First-principles data

At the r2SCAN+rVV10 with HSE06 band edges level, cubic HoTl (110) on top of orthorhombic GeS (001) (remark: this method failed a lab check: a barrier's change between two metals on one substrate; 4f levels left out) shows an electron barrier of 0.78 eV and a hole barrier of 0.90 eV.

According to r²SCAN, a MgEr/ZnO (10-10) stack has an interface energy of -4.81 J/m².

At the r2SCAN+rVV10 with HSE06 band edges level, tetragonal ZrO2 (001) deposited on cubic CsCl (100) shows a valence offset (film less substrate) of -0.11 eV and a conduction offset (film less substrate) of -1.01 eV.

At the r2SCAN+rVV10 level, cubic VN (100) covered by tetragonal BaNb7O9 (001) shows a work of separation of 2.04 J/m², a shortest distance across of 2.18 Å and a contact potential of -1.03 eV.

According to r²SCAN, a La3In/Ga2AsSb (110) stack has an interface energy of -2.04 J/m².

According to r2SCAN+rVV10 with HSE06 band edges, a film of Nb (110) on HfO2 (001) (tetragonal zirconia type) has an electron barrier of 1.68 eV.

According to r2SCAN+rVV10, a film of La (111) on β-YF3-structured YF3 (111) has a spacing of 1.73 Å.

At the r²SCAN level, Ni3Si on Si(111), with segregated Zr shows an interface energy of 0.07 J/m².